Calculated properties

binary-encounter-Bethe (BEB) theory on G0W0 levels//ωB97X-D3(BJ) predicts that gaseous MoCl5(OSiMe3) (name: pentachloro(trimethylsiloxo)molybdenum) (remark: not checked against measurements) has a σ_max (total electron-impact ionization) of 36.9 Å² and an energy of the electron-impact ionisation cross-section maximum of 70 eV. binary-encounter-Bethe (BEB) theory on Hartree-Fock orbitals with an ωB97M-V threshold gives gaseous GaEt3 (name: triethylgallium (TEGa)) (remark: this method missed its lab check) a σ_max (total electron-impact ionization) of 20.3 Å². binary-encounter-Bethe (BEB) theory on Hartree-Fock orbitals with an ωB97M-V threshold gives gaseous PMe2(NHtBu) (name: (tert-butylamino)dimethylphosphine) (remark: this method missed its lab check) a σ_max (total electron-impact ionization) of 22.1 Å². binary-encounter-Bethe (BEB) theory on Hartree-Fock orbitals with an ωB97M-V threshold gives gaseous Te(NH2)(OtBu) (name: amido(tert-butoxo)tellurium) (remark: this method missed its lab check) a σ_max (total electron-impact ionization) of 19.0 Å². binary-encounter-Bethe (BEB) theory on G0W0 levels//ωB97X-D3(BJ) gives gaseous HfOI (name: iodooxohafnium) (remark: not checked against measurements) a σ_max (total electron-impact ionization) of 12.2 Å² and an energy of the electron-impact ionisation cross-section maximum of 60 eV. binary-encounter-Bethe (BEB) theory on G0W0 levels//ωB97X-D3(BJ) gives gaseous HfCl3(SMe) (name: trichloro(methanethiolato)hafnium) (remark: not checked against measurements) a σ_max (total electron-impact ionization) of 21.0 Å² and an energy of the electron-impact ionisation cross-section maximum of 68 eV. binary-encounter-Bethe (BEB) theory on G0W0 levels//ωB97X-D3(BJ) gives gaseous GeH(CF3) (name: hydrido(trifluoromethyl)germanium) (remark: this method missed its lab check) a σ_max (total electron-impact ionization) of 8.75 Å². binary-encounter-Bethe (BEB) theory on Hartree-Fock orbitals with an ωB97M-V threshold gives gaseous AsCl (name: arsenic monochloride) (remark: this method missed its lab check) a σ_max (total electron-impact ionization) of 7.29 Å².